Calculated properties

Q: What does PBEsol on HSE06 geometries give for platinum at an interstitial site in beta-Si$_{3}$N$_{4}$ (P6$_{3}$/m) (charge +1, spin 1/2, about Ci symmetry, nucleus: N with 3 Si at 1.74 to 1.75 Å, 2.67 Å from the atom with the most spin, mean of 2 alike)?
A: The isotropic part of the nitrogen-14 hyperfine tensor is -1.03 MHz, the dipolar hyperfine coupling T of ¹⁴N (A∥ = A$_{iso}$ + 2T) is -0.10 MHz, the ¹⁴N quadrupole coupling constant e²qQ/h is -1.94 MHz and the net spin within the atom's Voronoi cell is -0.006 electrons.

Q: What does HSE06 give for a nitrogen-on-aluminum antisite defect in wurtzite AlN (P6$_{3}$mc) (charge -2, spin 1, about Cs symmetry, nucleus: N with 1 N at 1.33 Å and 3 Al at 1.92 to 1.93 Å, 1.33 Å from the atom with the most spin)?
A: The isotropic part of the nitrogen-14 hyperfine tensor is -0.27 MHz, the dipolar hyperfine coupling T of ¹⁴N (A∥ = A$_{iso}$ + 2T) is -3.85 MHz, the ¹⁴N quadrupole coupling constant e²qQ/h is 2.12 MHz, the quadrupolar asymmetry parameter η$_{Q}$ is 0.21, the net spin within the atom's Voronoi cell is 0.302 electrons and the PAW-sphere s spin population of the atom is 0.003 electrons.

Q: What does HSE06 give for a nitrogen-on-gallium antisite defect in wurtzite GaN (charge +1, spin 1/2, about C3v symmetry, nucleus: N with 1 N at 1.45 Å and 3 Ga at 2.04 to 2.14 Å, 1.45 Å from the atom with the most spin, mean of 3 alike)?
A: The isotropic part of the nitrogen-14 hyperfine tensor is 1.77 MHz, the dipolar hyperfine coupling T of ¹⁴N (A∥ = A$_{iso}$ + 2T) is 3.29 MHz, the ¹⁴N quadrupole coupling constant e²qQ/h is 5.40 MHz, the quadrupolar asymmetry parameter η$_{Q}$ is 0.26, the net spin within the atom's Voronoi cell is 0.048 electrons and the PAW-sphere s spin population of the atom is 0.001 electrons.

Q: What does DD-PBE0 on HSE06 geometries give for an oxygen monovacancy next to a boron-on-silicon substitution in sinoite (Si$_{2}$N$_{2}$O) (charge 0, spin 1/2, about C1 symmetry, nucleus: N with 3 Si at 1.71 to 1.74 Å, 1.74 Å from the atom with the most spin)?
A: The isotropic part of the nitrogen-14 hyperfine tensor is 30.8 MHz, the dipolar hyperfine coupling T of ¹⁴N (A∥ = A$_{iso}$ + 2T) is 3.30 MHz, the ¹⁴N quadrupole coupling constant e²qQ/h is -2.25 MHz and the net spin within the atom's Voronoi cell is 0.068 electrons.